Calculated properties

compound, system, theory, remark, result
"hydroxylated α-cristobalite SiO2(101) (single silanols, 4.9 OH/nm²)", "reaction O-Ta(NMe2)3(OH)* + H2O → O-Ta(NMe2)2(OH)2* + HNMe2 (co-reactant's ligand exchange; following O-H* + Ta(NMe2)5 → O-Ta(NMe2)4* + HNMe2 and then O-Ta(NMe2)4* + H2O → O-Ta(NMe2)3(OH)* + HNMe2; the grafted Ta is bonded to one O of the surface), cell area 1.63 nm²", RPBE//r2SCAN+rVV10, not checked against measurements, "adsorption energy before reaction (negative if bound) -0.40 eV; reaction energy (from the separated reactants to the separated products) -0.70 eV; reaction energy (from the separated reactants to the adsorbed products, before desorption) -0.79 eV; desorption energy of the gaseous product 0.09 eV"
"germanium (100)-(2×1) surface passivated with one SH and one H per dimer, SH groups in a line on one side of the dimer row", "reaction S-H* + Si2Cl6 → S-Si(SiCl3)Cl2* + HCl (first ligand exchange; SiCl3 = trichlorosilyl), 1.28 nm² supercell", rev-vdW-DF2//r2SCAN+rVV10, not checked against measurements, "adsorption energy before reaction (negative if bound) -0.38 eV; reaction energy (from the separated reactants to the separated products) 0.24 eV; reaction energy (from the separated reactants to the separated products, at the best site found) 0.00 eV; reaction energy (from the separated reactants to the adsorbed products, before desorption) 0.15 eV; desorption energy of the gaseous product 0.08 eV"
β-Si3N4(0001) with 6.0 NH2 and 6.0 NH per nm², "etch step (*N)2(*NH)Si(NH2) + HBr(g) → (*N)2(*NH)SiBr + NH3(g) (HBr replacing NH2), 1.50 nm² cell", ωB97M-V//r2SCAN+rVV10, not checked against measurements; a proton is already shared or passed in the adsorbed state, adsorption energy before reaction (negative if bound) -1.07 eV
"hydroxylated monoclinic HfO2(-111), with 2.3 terminal OH and 2.3 bridging OH per nm²", "reaction W(CO)6 → W(CO)5* + CO (neutral ligand's displacement), 1.31 nm² cell", RPBE//r2SCAN+rVV10, not checked against measurements; a more strongly bound state lies off this path, adsorption energy before reaction (negative if bound) 0.48 eV
bare Si(100) in the buckled-dimer p(2×2) phase, "reaction AlCl3 → AlCl2* + Cl* (dissociative adsorption), cell area 1.18 nm²", HSE06-D3(BJ)//r2SCAN+rVV10, not checked against measurements, "adsorption energy before reaction (negative if bound) -2.38 eV; reaction energy (from the separated reactants to the product) -2.14 eV; reaction energy (from the separated reactants to the product, at the best site found) -2.44 eV"
fluorine-passivated Si0.5Ge0.5(100)-2×1 surface with a single F bonded to every dimer atom, "etch step (*Ge)(*Si)SiF2 + F2(g) → (*Ge)SiF3 + *SiF (F2 breaking the Si-Si back bond; once the site has reacted with 1 F2), Si with initial-state bonds to F at 1.59 and 1.59 Å, to Si at 2.34 Å and to Ge at 2.38 Å, 2.34 Å bond cleaving, in a 1.22 nm² cell", rev-vdW-DF2//r2SCAN+rVV10, not checked against measurements; one random arrangement of the alloy, "adsorption energy before reaction (negative if bound) -0.12 eV; reaction energy (from the separated reactants to the product) -7.15 eV; reaction energy (from the separated reactants to the product, at the best site found) -7.38 eV"